Computed values

A Ga atom (with a share of the trapped electrons; neighbours O at 1.86, 1.86 and 1.88 Å; nearest metal Zn at 2.45 Å; 1.96 Å from the defect) at an O vacancy (charge 0; the missing O was bonded to 1 In, 1 Ga and 1 Zn; nearest metals Zn at 1.3 Å, Ga at 2.0 Å, In at 2.4 Å, Ga at 3.2 Å and Ga at 3.5 Å) in a-InGaZnO<sub>4</sub> obtained at a quenching rate of 270 K ps⁻¹ was studied in r2SCAN meta-GGA (remark: such values missed their lab check; a learned potential made the glass; the sign means little, as η is near 1), where its NQCC C_Q for Ga-71 equals 7.4 MHz and its EFG tensor asymmetry equals 0.97.